We ran r²SCAN+rVV10 on the Ni (001)/Mg-terminated cubic perovskite-structured KMgF3 (001) interface and found that its spacing is 2.31 Å.
When the Mo (110)/MnP-structured PtSi (111) interface is calculated with r²SCAN+rVV10, the spacing is 1.99 Å.
When the Sb (0001)/In2O3 (11−20) (corundum type) interface is calculated with r²SCAN+rVV10, the spacing is 2.06 Å.
We ran r²SCAN+rVV10 on the Pt (111)/Sn-terminated orthorhombic perovskite-structured CaSnO3 (010) interface and found that its spacing is 2.01 Å.